1. amorphous InGaZnO4 of low density (4.75 g/cm³), In atom (bonded to 5 O; to 6 O without the defect; 2.55 Å from the defect) at interstitial H (charge -1; as a hydroxyl; nearest metals In at 2.5 Å, Zn at 2.6 Å, In at 2.8 Å, Zn at 2.8 Å and Zn at 2.8 Å): HSE06 on r2SCAN geometries (remark: such values missed their lab check, which had only other elements; a learned potential made the glass; metals trap two of the electrons, and in HSE06 such forms are almost never as stable as charge +1; includes a lasting rearrangement of the glass) quadrupole coupling C_Q of ¹¹⁵In -298 MHz